First-principles data

Crystal  Space group  System  Theory  Remark  Result
MgPt3In2  P-3m1  -  PBEsol  -  softest optical mode frequency at q = 0 (negative if unstable) 45.41 1/cm
NiAs-type IrSn  #194  (11-20) plane strained biaxially by +1%  PBEsol  -  softest optical mode frequency at q = 0 (negative if unstable) 102.3 1/cm
hexagonal TiPtAl  #194  uniaxial strain ∥ [11-20]: -1.2%  r2SCAN  -  softest optical mode frequency at q = 0 (negative if unstable) 88.38 1/cm
orthorhombic ScGaAl  #51  -  HSE06  -  softest optical mode frequency at q = 0 (negative if unstable) 73.01 1/cm
monoclinic Cd4Hg2Se4TeS  #8  -  PET-MAD-S 1.6 (machine-learned potential)  -  softest optical mode frequency at q = 0 (negative if unstable) 20.68 1/cm
tetragonal Rb2CuF5  #123  -  SevenNet-l3i5 (machine-learned potential)  not the ground state  softest optical mode frequency at q = 0 (negative if unstable) 61.36 1/cm
cubic LiMoOsAl  #216  (001) plane strained biaxially by -1.2%  PBEsol  -  softest optical mode frequency at q = 0 (negative if unstable) 190.8 1/cm
Ga2Al2BSb5  R3m  -  PBEsol  -  softest optical mode frequency at q = 0 (negative if unstable) 32.74 1/cm
orthorhombic potassium magnesium vanadate (KMgVO4)  #63  -  PBEsol  -  softest optical mode frequency at q = 0 (negative if unstable) -105.4 1/cm; mean electronic dielectric constant ε∞ 3.430; n∞ (orientational average) 1.852
orthorhombic YPb2  #63  (100) plane strained biaxially by -0.75%  r2SCAN  -  softest optical mode frequency at q = 0 (negative if unstable) 35.82 1/cm
monoclinic LiMnO2  C2/m  -  r2SCAN  not the ground state  softest optical mode frequency at q = 0 (negative if unstable) 124.8 1/cm
Ag2CuAsTe4  I-4  +2% biaxial strain in the (110) plane  PBEsol  -  softest optical mode frequency at q = 0 (negative if unstable) 30.50 1/cm
trigonal Cd8S3SeTe4  #156  -  Stillinger-Weber (force field)  -  softest optical mode frequency at q = 0 (negative if unstable) 23.88 1/cm
cubic In6Al2O  #225  -  PBEsol  -  softest optical mode frequency at q = 0 (negative if unstable) -40.92 1/cm
AuCd-type MoIr  -  uniaxial strain ∥ [001]: -2%  HSE06  -  softest optical mode frequency at q = 0 (negative if unstable) -63.67 1/cm
tetragonal Zr2Ge  #140  -  LDA  -  softest optical mode frequency at q = 0 (negative if unstable) 130.7 1/cm
tetragonal Na2MgPbSe4  #82  at 1 GPa  r2SCAN  -  softest optical mode frequency at q = 0 (negative if unstable) 55.35 1/cm
orthorhombic Ga2STe2  #44  -  PBEsol  -  softest optical mode frequency at q = 0 (negative if unstable) 60.85 1/cm; mean electronic dielectric constant ε∞ 9.455; n∞ (orientational average) 3.075
rhombohedral MoZn2  #166  -  HSE06  -  softest optical mode frequency at q = 0 (negative if unstable) 91.43 1/cm
hexagonal Lu4SnC2Bi  #187  -  PET-OMat-S (machine-learned potential)  -  softest optical mode frequency at q = 0 (negative if unstable) 35.36 1/cm
cubic PtPdAl2  #225  -  EAM (force field)  -  softest optical mode frequency at q = 0 (negative if unstable) 99.17 1/cm
cubic MnAl3  #221  at 12 GPa  r2SCAN  doubtful  softest optical mode frequency at q = 0 (negative if unstable) 253.9 1/cm
Ti3Cu2  I4/mmm  on the lattice of Zr3Cu2  EAM (force field)  -  softest optical mode frequency at q = 0 (negative if unstable) 106.6 1/cm
tetragonal Ba2IrH5  #107  -  PBEsol  -  softest optical mode frequency at q = 0 (negative if unstable) 85.56 1/cm